## ordered Hf0.5Zr0.5Mo2 [F-43m]
LDA results
density of states within about 0.2 eV of the Fermi energy: 0.539 states/eV per atom

## Al3HfNiRh2Ti2 [Amm2]
r2SCAN-L results
density of states within about 0.2 eV of the Fermi energy: 0.422 states/eV per atom